DFT results

With detailed balance with unit sticking on r2SCAN+rVV10//rev-vdW-DF2, we obtain for SiF4* on Pt(111) (remark: the same calculation in rev-vdW-DF2 missed its lab check on binding energies) a log10 k_des(200 °C) in s⁻¹ of 11.7, a log10 k_des(300 °C) in s⁻¹ of 12.2 and a log10 k_des(400 °C) in s⁻¹ of 12.4.